Simulation summary

Co<sub>4</sub>Ru<sub>3</sub>Al [Cm] by DFT-PBEsol → reflectance at 589 nm 70.94 %, refractive index at 589 nm 3.273, extinction coefficient at 589 nm 5.176, refractive index at 193 nm 1.182, extinction coefficient at 193 nm 2.100
In<sub>5</sub>Sb<sub>3</sub>S<sub>3</sub> [Pmm2] by DFT-PBEsol → reflectance at 589 nm 36.75 %, refractive index at 589 nm 3.779, extinction coefficient at 589 nm 1.029, refractive index at 193 nm 1.052, extinction coefficient at 193 nm 1.805
Ta<sub>3</sub>W<sub>2</sub>Mo<sub>3</sub> [Pmmm], -1% isotropic strain within the (001) plane by DFT-PBEsol → reflectance at 589 nm 53.04 %, refractive index at 589 nm 2.976, extinction coefficient at 589 nm 3.089, refractive index at 193 nm 1.077, extinction coefficient at 193 nm 3.096
LaCuSe2 [P63/mmc] by HSE06+BSE → reflectance at 589 nm 19.13 %, refractive index at 589 nm 2.555
Sc<sub>3</sub>InO<sub>6</sub> [R3], with the lattice vectors of Sc<sub>3</sub>VO<sub>6</sub> by G0W0+BSE → reflectance at 589 nm 13.24 %, refractive index at 589 nm 2.144
magnesium metasilicate post-perovskite, ε<sub>biax</sub> = -3% in the (001) plane, all other strains zero by DFT-r2SCAN → reflectance at 589 nm 7.384 %, refractive index at 589 nm 1.746, extinction coefficient at 589 nm 0.000, refractive index at 193 nm 1.898, extinction coefficient at 193 nm 0.000 [experiment: unstrained MgSiO3 (clinoenstatite, P21/c): refractive index = 1.654 (at 589 nm)]
PbGe<sub>2</sub>Si<sub>5</sub> [Pmm2], at 4 GPa by DFT-PBEsol → reflectance at 589 nm 46.63 %, refractive index at 589 nm 5.083, refractive index at 193 nm 0.761, extinction coefficient at 193 nm 2.587
WO2 [Pbca] by TASK → reflectance at 589 nm 28.81 %, refractive index at 589 nm 2.901, extinction coefficient at 589 nm 1.040, refractive index at 193 nm 1.602, extinction coefficient at 193 nm 1.163
TiW<sub>2</sub>Mn [P4/nmm] by DFT (LDA) → reflectance at 589 nm 60.44 %, refractive index at 589 nm 4.214, extinction coefficient at 589 nm 3.928, refractive index at 193 nm 0.971, extinction coefficient at 193 nm 2.957
SrPbHf<sub>2</sub>O<sub>6</sub> [Pmma], Pmma ordering, 67% unlike pairs by DFT-HSE06 → reflectance at 589 nm 13.80 %, refractive index at 589 nm 2.182, extinction coefficient at 589 nm 0.000, refractive index at 193 nm 2.964, extinction coefficient at 193 nm 1.283
Ag<sub>4</sub>TeSe<sub>5</sub> [I4/m] by DFT-PBEsol → reflectance at 589 nm 63.39 %, refractive index at 589 nm 2.521, extinction coefficient at 589 nm 3.892, refractive index at 193 nm 1.091, extinction coefficient at 193 nm 1.606
CuZnTe<sub>2</sub> [P3m1] by DFT-PBEsol → reflectance at 589 nm 10.75 %, refractive index at 589 nm 1.903, extinction coefficient at 589 nm 0.318, refractive index at 193 nm 1.434, extinction coefficient at 193 nm 2.197
SnTiH6 [Fm-3m] by DFT-r2SCAN → reflectance at 589 nm 8.664 %, refractive index at 589 nm 1.790, extinction coefficient at 589 nm 0.234, refractive index at 193 nm 1.931, extinction coefficient at 193 nm 1.778
Lu3ScSb4 [Pm-3m] by rMS-RPBEl → reflectance at 589 nm 44.51 %, refractive index at 589 nm 3.721, refractive index at 193 nm 1.493, extinction coefficient at 193 nm 2.080
BaBiO3 [Pm-3m], at 4 GPa by DFT-r2SCAN → reflectance at 589 nm 0.381 %, refractive index at 589 nm 1.095, extinction coefficient at 589 nm 0.087, refractive index at 193 nm 2.313, extinction coefficient at 193 nm 0.831
Nb5Mn4Ni [P4/mmm] by DFT-PBEsol → reflectance at 589 nm 65.66 %, refractive index at 589 nm 4.615, extinction coefficient at 589 nm 4.715, refractive index at 193 nm 0.816, extinction coefficient at 193 nm 2.810